Simulation summary

a free-standing (101) film of 6 cation layers cut from polar orthorhombic (Pmn21) HfO2, indexed on a 3.4 × 5.1 × 3.8 Å cell, bare, faces named by its polarization as cut | PBEsol on r²SCAN+rVV10 geometries (remark: not checked against measurements) | energy of the crystal that it was cut from relative to the bulk monoclinic (P21/c) phase 115.1 meV per cation